DFT results

With PBEsol, we obtain for MgZr3Rh4 (R-3m) an average DOS within approximately ±0.2 eV of the Fermi level of 0.851 states/eV per atom, an elastic constant C11 of 217.1 GPa, an elastic constant C12 of 144.0 GPa, an elastic constant C13 of 117.2 GPa, an elastic constant C33 of 251.9 GPa and an elastic constant C44 of 8.87 GPa.

Calculations on a (110) slab of Ti2NbRu3 (approx. thickness: 9 Å, orientation: {110} (parent cubic basis), substitution: Al for outermost Ru) with HISS yield a computed VBM–CBM gap of 0.00 eV.

Calculations on a neutral vacant S site (VS) in eldfellite (NaFeS2O8) (36-atom cell, μi = μi(pure element)) with HSE06 (remark: not the ground state; doubtful: it includes the strain energy of another functional's geometry) yield an energy of formation of 9.32 eV.

Calculations on the (11-20) surface of tin monocarbide (SnC) (R-3m) (7.1-Å-thick slab) with r2SCAN yield an E_vac − EF of 4.05 eV.